DFT results

| formula | case | theory | remark | result |
|---|---|---|---|---|
| the aqueous cleavage of the Hf-O bond of Hf(OH)2F-OHf(OH)3 (a cluster model of HfO2) by water | 3 further explicit waters, in pure water, hydrolysis | PBE0-D3(BJ)/SMD//B3LYP-D4 | this method missed its lab check; includes the metal's uptake of water; the metal may hold too few waters; forms with a further bridge, which can be much lower, were left out | Gibbs free energy of the reactant complex relative to the separated reactants at 25 °C -92.1 kJ mol⁻¹; G(TS) − ΣG(isolated reactants) for Hf–O bond cleavage at 25 °C -41.1 kJ mol⁻¹; free energy of the product complex with respect to the isolated reactants at 25 °C -59.1 kJ mol⁻¹ |
| Al-Sb bond breaking by H3PO4(aq) in AlSb modeled as an Al(OH)2(H2O)-SbH2 cluster | 3 additional explicit water molecules, 1 M etchant, pathway in which the metal first binds the incoming group | PBE0-D3(BJ)/SMD//B3LYP-D4 | this method missed its lab check; includes the metal's uptake of water; the metal may hold too few waters | Gibbs free energy of the reactant complex relative to the separated reactants at 25 °C -29.3 kJ mol⁻¹; first transition-state free energy referenced to the reactants at infinite separation (aluminum–oxygen bond formation, 25 °C) 10.4 kJ mol⁻¹; G_rel of the 1st intermediate (intact bond, new metal-bound group other than H2O, T = 25 °C, referenced to separated reactants) -42.8 kJ mol⁻¹; Gibbs free energy of TS2 (Al–Sb bond cleavage) relative to the separated reactants at 25 °C -10.9 kJ mol⁻¹; Gibbs energy of the second intermediate relative to the separated reactants (with the bond broken and a new group other than water on the metal, 25 °C) -27.8 kJ/mol; G(TS3, H transfer) − G(isolated reactants) at 25 °C -26.1 kJ mol⁻¹ |
| the aqueous cleavage of the Ti-N bond of TiF3-NH2 (a cluster model of the oxidised surface of a nitride of Ti) by F⁻ | 3 further explicit waters, etchant at 1 mol/L, a path on which the metal first binds the new group | ωB97M-V/C-PCM//B3LYP-D4 | this method missed its lab check; includes the metal's uptake of water; the metal may hold too few waters | Gibbs free energy of the reactant complex relative to the separated reactants at 25 °C -98.7 kJ mol⁻¹; first transition-state free energy referenced to the reactants at infinite separation (titanium–fluorine bond formation, 25 °C) -72.3 kJ mol⁻¹; ΔG of the intermediate vs. separated reactants (bond intact, new ligand other than H2O on the metal, 25 °C) -145.9 kJ mol⁻¹; Gibbs free energy of TS2 (Ti–N bond cleavage) relative to the separated reactants at 25 °C -107.5 kJ mol⁻¹; free energy of the product complex with respect to the isolated reactants at 25 °C -134.3 kJ mol⁻¹ |
| acid hydrolysis of the Si-O bond in SiF3-OB(OH)2 (a borosilicate glass cluster model) with H3O⁺ in aqueous solution | 3 extra explicit H2O, [etchant] = 1 M, associative pathway | ωB97M-V/C-PCM//B3LYP-D4 | this method missed its lab check; probably too high, as the hydronium must stay beside the bond | Gibbs free energy of the reactant complex relative to the separated reactants at 25 °C 43.5 kJ mol⁻¹; free-energy difference at 25 °C (first intermediate, an adduct, minus separated reactants) 51.0 kJ mol⁻¹; ΔG of TS2 vs. separated reactants (Si–O formation, 25 °C) 80.5 kJ mol⁻¹; G_rel of intermediate 2 (adduct, 25 °C, reference: reactants at infinite separation) 64.9 kJ mol⁻¹; relative free energy ΔG of the adduct INT3 at 25 °C with the separated reactants as reference 62.8 kJ mol⁻¹; ΔG‡ of TS4 measured from the separated reactants at 25 °C (Si–O scission and H transfer) 78.0 kJ mol⁻¹ |